optB86b-vdW gives PdTe2 (P-3m1) a net magnetic moment of 0.00 μB/atom.
DFT-r2SCAN predicts that a (110) slab of Sr5Bi3O12 (strontium bismuth oxide) (No. 2) has a surface energy of 0.90 J/m2.
r²SCAN+U predicts that Cu3MgFe2O8 (copper magnesium iron oxide) (No. 12) has a net magnetic moment of 0.50 μB/atom.
In the lab, SnTiCo2 (Fm-3m) shows a density of 8.49 g/cm³ (AlCu2Mn type, X-ray density). DFT-r2SCAN gives full-Heusler SnTiCo2 a density of 8.50 g/cm³, an energy above competing phases of -69 meV/atom, a cohesive energy of 4.69 eV/atom and a states at Fermi level of 0.21 per eV per atom.